Computed values

| Compound | Symmetry | Case | Method | Remark | Result |
|---|---|---|---|---|---|
| baddeleyite (ZrO₂) | - | Y-Y pair (Y_Zr–Y_Zr) | PBE0 | - | complex binding energy ((Y_Zr-Y_Zr)⁰ formed from Y_Zr⁰ + Y_Zr⁰, positive means attraction) 1.16 eV; complex binding energy ((Y_Zr-Y_Zr)²⁻ formed from Y_Zr⁻ + Y_Zr⁻, positive means attraction) -0.15 eV |
| monoclinic HfO₂ | - | H-vacancy pair (Hᵢ–V_O) | PBE0 | the atom fills the vacancy | complex binding energy ((V_O-Hᵢ)⁺ formed from V_O⁰ + Hᵢ⁺, positive means attraction) 2.89 eV |
| zinc-blende GaP | F-43m | Si on Ga's site next to Si on Ga's site | HSE | - | complex binding energy ((Si_Ga-Si_Ga)²⁺ formed from Si_Ga⁺ + Si_Ga⁺, positive means attraction) -0.37 eV; complex binding energy ((Si_Ga-Si_Ga)⁺ formed from Si_Ga⁺ + Si_Ga⁺ + e⁻, positive means attraction) 0.13 eV; complex binding energy ((Si_Ga-Si_Ga)⁰ formed from Si_Ga⁺ + Si_Ga⁺ + 2 e⁻, positive means attraction) 0.38 eV |
| C | #227 | C-As pair (Cᵢ–As_C) | r²SCAN | - | complex binding energy ((As_C-Cᵢ)²⁺ formed from As_C⁺ + Cᵢ⁺, positive means attraction) 0.39 eV; complex binding energy ((As_C-Cᵢ)⁺ formed from As_C⁺ + Cᵢ⁰, positive means attraction) 1.38 eV; complex binding energy ((As_C-Cᵢ)⁰ formed from As_C⁺ + Cᵢ⁻, positive means attraction) 4.12 eV; complex binding energy ((As_C-Cᵢ)⁻ formed from As_C⁰ + Cᵢ⁻, positive means attraction) 4.73 eV |
| hexagonal GaN | - | Li-As pair (Li_Ga–As_N) | r²SCAN | As_N–Li_Ga can rearrange into a lower defect | complex binding energy ((As_N-Li_Ga)⁺ formed from As_N⁺ + Li_Ga⁰, positive means attraction) 2.40 eV; complex binding energy ((As_N-Li_Ga)⁰ formed from As_N⁰ + Li_Ga⁰, positive means attraction) 2.02 eV; complex binding energy ((As_N-Li_Ga)⁻ formed from As_N⁰ + Li_Ga⁻, positive means attraction) 1.43 eV; complex binding energy ((As_N-Li_Ga)²⁻ formed from As_N⁰ + Li_Ga²⁻, positive means attraction) 0.46 eV |
| hafnon (HfSiO₄) | - | vacancy-Ti pair (V_Si–Ti_Hf) | HSE | the host may rearrange around Ti_Hf–v_Si(-5); Ti_Hf–v_Si(-5) may not be converged; Ti_Hf–v_Si can rearrange into a lower defect; v_Si(-4) may not be converged; v_Si can rearrange into a lower defect | complex binding energy (Fermi level at the conduction band minimum, positive means attraction) -1.75 eV |
| B4 ZnO | - | vacancy-Li pair (V_O–Li_Zn) | r²SCAN | Li_Zn probably holds its hole too weakly here | complex binding energy ((Li_Zn-V_O)⁺ formed from Li_Zn⁻ + V_O²⁺, positive means attraction) 1.31 eV; complex binding energy ((Li_Zn-V_O)⁻ formed from Li_Zn⁻ + V_O⁰, positive means attraction) 0.21 eV |
| diamond cubic Si | Fd-3m | In on Si's site next to N on Si's site | HSE | - | complex binding energy ((In_Si-N_Si)⁰ formed from In_Si⁻ + N_Si⁺, positive means attraction) 1.75 eV |
| HfZrO4 | Pc | Sc on Hf's site next to Y on Hf's site, an ordered alloy | HSE | - | complex binding energy (Fermi level in the middle of the gap, positive means attraction) -0.14 eV; complex binding energy (Fermi level at the conduction band minimum, positive means attraction) -0.14 eV; complex binding energy (neutral defects, positive means attraction) 0.56 eV |
| α-Al₂O₃ | #167 | Y-Y pair (Y_Al–Y_Al) | PBE0 | - | complex binding energy ((Y_Al-Y_Al)²⁺ formed from Y_Al⁺ + Y_Al⁺, positive means attraction) 0.05 eV; complex binding energy ((Y_Al-Y_Al)⁺ formed from Y_Al⁰ + Y_Al⁺, positive means attraction) 0.26 eV; complex binding energy ((Y_Al-Y_Al)⁰ formed from Y_Al⁰ + Y_Al⁰, positive means attraction) 0.10 eV |
| 2H-WSe₂ | - | vacancy-Cl pair (V_Se–Cl_Se) | HSE | - | complex binding energy ((Cl_Se-V_Se)⁺ formed from Cl_Se⁺ + V_Se⁰, positive means attraction) 0.14 eV; complex binding energy ((Cl_Se-V_Se)⁰ formed from Cl_Se⁺ + V_Se⁻, positive means attraction) 0.68 eV; complex binding energy ((Cl_Se-V_Se)⁻ formed from Cl_Se⁰ + V_Se⁻, positive means attraction) 0.72 eV |
| wurtzite AlN | P63mc | Li on Al's site next to Sc on Al's site | HSE | - | complex binding energy ((Li_Al-Sc_Al)⁺ formed from Li_Al⁺ + Sc_Al⁰, positive means attraction) 0.06 eV; complex binding energy ((Li_Al-Sc_Al)⁰ formed from Li_Al⁰ + Sc_Al⁰, positive means attraction) 0.10 eV; complex binding energy ((Li_Al-Sc_Al)⁻ formed from Li_Al⁻ + Sc_Al⁰, positive means attraction) 0.08 eV; complex binding energy ((Li_Al-Sc_Al)²⁻ formed from Li_Al²⁻ + Sc_Al⁰, positive means attraction) 0.13 eV |
| ZB GaAs | - | Si-O pair (Si_Ga–O_As) | HSE | - | complex binding energy ((O_As-Si_Ga)²⁺ formed from O_As⁺ + Si_Ga⁺, positive means attraction) 0.17 eV |
| rutile TiO2 | P42/mnm | vacancy of Ti next to interstitial H | HSE | sensitive to the host's soft mode; the host may rearrange around v_Ti–H_i(+1); the host may rearrange around v_Ti(0) | complex binding energy ((V_Ti-Hᵢ)⁺ formed from V_Ti⁰ + Hᵢ⁺, positive means attraction) 0.39 eV |
| zincblende AlAs | - | Te-Be pair (Te_As–Be_Al) | HSE | - | complex binding energy ((Be_Al-Te_As)⁰ formed from Be_Al⁻ + Te_As⁺, positive means attraction) 0.63 eV |
| hexagonal La2O3 | P-3m1 | N on O's site next to a vacancy of O | r²SCAN | a level of N_O–v_O may be missing | complex binding energy ((N_O-V_O)²⁺ formed from N_O⁰ + V_O²⁺, positive means attraction) 0.00 eV; complex binding energy ((N_O-V_O)⁺ formed from N_O⁻ + V_O²⁺, positive means attraction) 0.30 eV; complex binding energy ((N_O-V_O)⁰ formed from N_O⁻ + V_O⁺, positive means attraction) 0.17 eV; complex binding energy ((N_O-V_O)⁻ formed from N_O⁻ + V_O⁰, positive means attraction) 0.00 eV; complex binding energy ((N_O-V_O)³⁻ formed from N_O⁻ + V_O²⁻, positive means attraction) -0.25 eV |
| InGaZnO₄ | #10 | N-F pair (N_O–F_O), an ordered alloy | r²SCAN | F_O–N_O(+4) may not be converged; the host may rearrange around N_O(+3); N_O(+3) may not be converged | complex binding energy ((F_O-N_O)⁴⁺ formed from F_O⁺ + N_O³⁺, positive means attraction) -1.48 eV |
| zincblende Si₀.₅Ge₀.₅ | #216 | O-vacancy pair (Oᵢ–V_Si), an ordered alloy | r²SCAN | v_Si–O_i(-1) can rearrange into a lower defect | complex binding energy ((V_Si-Oᵢ)⁻ formed from V_Si⁻ + Oᵢ⁰, positive means attraction) 1.01 eV |
| rhombohedral perovskite LaAlO₃ | - | vacancy-Hf pair (V_Al–Hf_Al) | PBE0 | - | complex binding energy ((Hf_Al-V_Al)²⁻ formed from Hf_Al⁺ + V_Al³⁻, positive means attraction) 0.16 eV |
| α-quartz SiO2 | P3221 | As on Si's site next to Mg on Si's site | PBE0 | As_Si–Mg_Si(-3) has rearranged away from the named sites; the host may rearrange around As_Si–Mg_Si(-3); As_Si–Mg_Si(-3) may not be converged | complex binding energy ((As_Si-Mg_Si)³⁻ formed from As_Si⁻ + Mg_Si²⁻, positive means attraction) -1.46 eV |
| β-Si₃N₄ | - | Mg-Mg pair (Mg_Si–Mg_Si) | r²SCAN | Mg_Si–Mg_Si(-4) may not be converged | complex binding energy ((Mg_Si-Mg_Si)⁴⁻ formed from Mg_Si²⁻ + Mg_Si²⁻, positive means attraction) -2.44 eV |
| Si₂N₂O | #36 | vacancy-O pair (V_Si–O_N) | HSE | O_N–v_Si(-3) may not be converged; O_N–v_Si can rearrange into a lower defect; v_Si(-4) may not be converged; v_Si can rearrange into a lower defect | complex binding energy ((O_N-V_Si)³⁻ formed from O_N⁺ + V_Si⁴⁻, positive means attraction) 5.53 eV |
| bixbyite In₂O₃ | #206 | H-C pair (Hᵢ–C_O) | PBE0 | the host may rearrange around C_O–H_i(+3) | complex binding energy ((C_O-Hᵢ)³⁺ formed from C_O²⁺ + Hᵢ⁺, positive means attraction) 0.04 eV |
| cubic Y₂O₃ | - | vacancy-Si pair (V_O–Si_Y) | HSE | some electrons of Si_Y(-2) may be the host's own | complex binding energy ((Si_Y-V_O)³⁻ formed from Si_Y²⁻ + V_O⁻, positive means attraction) 1.58 eV |